1. diamond cubic Si (space group Fd-3m), C on Si's site next to interstitial C, charge 0, spin 1, about D2d symmetry, nucleus: Si with 4 Si at 2.35 to 2.36 Å, 9.24 Å from the atom with the most spin, mean of 8 alike: r²SCAN on HSE06 geometries site spin magnetisation (Voronoi-cell integration) 0.004 electrons